First-principles data

formula & space group & functional & remark & In$_{4}$AlP$_{3}$As$_{2}$–Ga$_{4}$AlP$_{3}$As$_{2}$ mixing energy (I-4m2 endmembers as reference) [meV atom⁻¹] \\
\hline
monoclinic In$_{3}$Ga$_{5}$Al$_{2}$P$_{6}$As$_{4}$ & #5 & r2SCAN+D3(BJ) & doubtful: it includes the strain energy of another functional's geometry & 16.11 \\